According to PBE+D3(BJ), Mo3VS5Se3 (P3m1, #156) has a DOS within ~0.4 eV of EF of 0.154 states/eV per atom, a spin polarization around the Fermi energy of -20.29 % and a maximum local spin moment of 0.715 Bohr magnetons.
According to DFT (PBE), Ti5HfCN5 (Cm, #8) (+0.5% [100] uniaxial strain) has a DOS within ~0.4 eV of EF of 0.366 states/eV per atom, a strain energy of 0.334 meV/atom and a σ (uniaxial, tension positive) of 2.338 GPa.
According to DFT-LDA, Nb5N6 (P6_3/mcm, #193) ((11-20)-plane biaxial strain: +3%) has a DOS within ~0.4 eV of EF of 0.299 states/eV per atom, a strain energy of 33.94 meV/atom and a half-trace of the in-plane stress tensor (compression negative) of 16.47 GPa.
According to r2SCAN meta-GGA, Nb3AlC2 (P63/mmc) (+2% biaxial strain in the (0001) plane) has a DOS within ~0.4 eV of EF of 0.330 states/eV per atom, a strain energy of 13.44 meV/atom and a half-trace of the in-plane stress tensor (compression negative) of 7.784 GPa.
According to DFT (PBEsol), ordered NiGe0.125Si0.875 (Pm, #6) has a DOS within ~0.4 eV of EF of 0.280 states/eV per atom.
According to DFT (PBE), Ti6Ni7Ga16 (Fm-3m, #225) (pressurized to 6 GPa) has a DOS within ~0.4 eV of EF of 0.435 states/eV per atom.
At the DFT (PBE) level, FePd2Pt (Fmmm) (no spin) shows a DOS within ~0.4 eV of EF of 1.934 states/eV per atom and an E − EFM (reference started ferromagnetic) of 1066 meV per Fe atom.
At the r2SCAN meta-GGA level, NiMn (P4/mmm, #123) (+1.5% uniaxial deformation along [001], cell otherwise fixed) (remark: doubtful) shows a DOS within ~0.4 eV of EF of 0.678 states/eV per atom.
At the PBE+D3(BJ) level, TaSeTe (P3m1, #156) shows a DOS within ~0.4 eV of EF of 0.713 states/eV per atom.
At the r2SCAN+D3(BJ) level, Nb2W2S5TeSe2 (Pm) (+2.25% shear strain between [010] and [100]) shows a DOS within ~0.4 eV of EF of 0.315 states/eV per atom, a strain energy of 2.177 meV/atom and a tangential stress of 1.480 GPa.
At the DFT (PBEsol) level, In2AlN2As (Pm, #6) ((010)-plane biaxial strain: +1.6%) shows a DOS within ~0.4 eV of EF of 0.158 states/eV per atom, a strain energy of 4.376 meV/atom and a half-trace of the in-plane stress tensor (compression negative) of 2.162 GPa.
At the DFT (PBEsol) level, rhombohedral Bi (R-3m) shows a DOS within ~0.4 eV of EF of 0.223 states/eV per atom.